| compound | functional | magnetic moment per atom [μB per atom] |
|---|---|---|
| Mn2SiS4 olivine | HSEsol | 0.0 |